First-principles data

Q: What does r2SCAN meta-GGA give for tetragonal Ti₄ZnSi₇ in #119?
A: The formation energy is -0.5 eV per atom.